Computed values

We ran the study of a defect (r²SCAN, against HSE06's band edges) on a Zn interstitial defect in β-MgMoO₄ and found that its E_form (mid-gap Fermi level, growth conditions favoring the defect) is 1.23 eV and its interstitial formation energy at mid-gap (elemental reference) is 0.35 eV.
We ran the study of a defect (r²SCAN+rVV10, against HSE06's band edges) on a N interstitial defect in tetragonal AgCuInGaTe₄ in I-4, tetragonal and found that its E_form (mid-gap Fermi level, growth conditions favoring the defect) is 3.57 eV and its interstitial formation energy at mid-gap (elemental reference) is 2.54 eV.
We ran the study of a defect (r²SCAN, against HSE06's band edges) on a Na interstitial defect in monoclinic SrAl₂O₄ in P2₁, monoclinic and found that its E_form (mid-gap Fermi level, growth conditions favoring the defect) is -1.10 eV and its interstitial formation energy at mid-gap (elemental reference) is -1.10 eV.
When Ca on Y's site in Y6MoO12 in R-3 is calculated with the study of a defect (r²SCAN, against HSE06's band edges, with one trapped carrier's self-interaction removed), the E_form (mid-gap Fermi level, growth conditions favoring the defect) is 1.22 eV and the E_form (lowest-energy defect site, midgap EF, growth conditions favouring the defect) is 1.22 eV.
We ran the study of a defect (r²SCAN, against HSE06's band edges) on a Pd dopant on a Ga site in orthorhombic GaTaO₄ in Pnc2, orthorhombic and found that its E_form (mid-gap Fermi level, growth conditions favoring the defect) is 1.27 eV.
We ran the study of a defect (r²SCAN, against HSE06's band edges) on a Ni interstitial defect in monoclinic SnNbO₄ in Cm, monoclinic and found that its E_form (mid-gap Fermi level, growth conditions favoring the defect) is 1.03 eV and its interstitial formation energy at mid-gap (elemental reference) is 0.94 eV.
When a Cl dopant on an O site in orthorhombic Zn₂TiO₄ in Imma, orthorhombic is calculated with the study of a defect (r²SCAN, against HSE06's band edges, with one trapped carrier's self-interaction removed), the E_form (mid-gap Fermi level, growth conditions favoring the defect) is 0.37 eV.
We ran the study of a defect (r²SCAN, against HSE06's band edges) on a Mg self-interstitial in orthorhombic MgSiO₃ in Pbcn, orthorhombic and found that its E_form (mid-gap Fermi level, growth conditions favoring the defect) is 1.47 eV and its interstitial formation energy at mid-gap (elemental reference) is -0.23 eV.